Crystal & Space group & Method & Density of states within about 0.2 eV of the Fermi level [states/eV per atom] \\
\hline
TaNbCSe2 & P3m1 & r2SCAN+D3(BJ) & 0.195 \\